Computed values

- (11-20) Ti4HgPbC2 surface [P-6m2, #187], d_slab = 7.8 Å: r2SCAN DOS within ~0.2 eV of EF 0.737 states/eV per atom
- (11-20) CaMgSi surface [P-6m2, #187], d_slab = 9.1 Å: PBEsol DOS within ~0.2 eV of EF 0.611 states/eV per atom